Simulation summary

r²SCAN run on LaY2Ni4Ga2 [C2/m, no. 12] finished: compression modulus = 99 GPa
r2SCAN+rVV10 run on C8H12Cd2O11 [P-1, no. 2] finished: compression modulus = 36 GPa
r²SCAN run on Zr4AuN2 [Cmcm, no. 63] finished: compression modulus = 186 GPa
r²SCAN run on MnGaGe [P4/nmm, no. 129] finished: compression modulus = 76 GPa
r²SCAN run on HfSbAs [P4/nmm, no. 129] finished: compression modulus = 106 GPa
r²SCAN run on KZn4Sb3O12 [R3, no. 146] finished: compression modulus = 127 GPa
r²SCAN run on TaPdB [Cmcm, no. 63] finished: compression modulus = 258 GPa
r2SCAN+rVV10 run on C10H6Ag2N10O6 [C2/c] finished: compression modulus = 26 GPa
r²SCAN run on La3Ag2Au [Cmmm, no. 65] finished: compression modulus = 60 GPa
r²SCAN run on Mo2BC [Cmcm, no. 63] finished: compression modulus = 333 GPa
r²SCAN run on Zr2InN [R-3m, no. 166] finished: compression modulus = 139 GPa
r²SCAN run on ZnInON [Pmc21, no. 26] finished: compression modulus = 136 GPa
r²SCAN run on Ni5Ga2Al [Cmmm, no. 65] finished: compression modulus = 189 GPa
r²SCAN run on Sr5Tl3 [I4/mcm, no. 140] finished: compression modulus = 23 GPa
r²SCAN run on Ba2Au3Ga4Sn [P-4m2, no. 115] finished: compression modulus = 65 GPa
r²SCAN run on PtTi3Te6 [R-3, no. 148] finished: compression modulus = 55 GPa